Computed values

HSE gives an O vacancy with added H and OH near the interface of nitrided SiO2 on the polar faces of 4H-SiC (0.9 Å into the amorphous SiO₂ from interface 1, the Si face, (0001), of 4H-SiC against nitrided SiO₂) (remark: one site in one model; its rebonding leaves an atom further out short of a bond; the defect moves or rebonds away from this site; this method missed its lab check) an isotropic Si-29 hyperfine coupling constant of the atom with the largest spin density, charge state +1 of -587.7 MHz. HSE predicts that an N vacancy near the interface of Si4O5N2 on Si(001) (1.7 Å into the amorphous Si4O5N2 from interface 1, at a site bonded to 3 Si) (remark: one site in one model; the carrier is trapped on other atoms nearby; its rebonding leaves an atom further out short of a bond; this method missed its lab check) has an isotropic Si-29 hyperfine coupling constant of the atom with the largest spin density, charge state 0 of -253.7 MHz. HSE gives an O vacancy with added OH near the interface of SiO2 on Si(001) (model 2) (0.8 Å into the Si from interface 1) (remark: one site in one model; this method missed its lab check) an isotropic Si-29 hyperfine coupling constant of the atom with the largest spin density, charge state 0 of -82.3 MHz.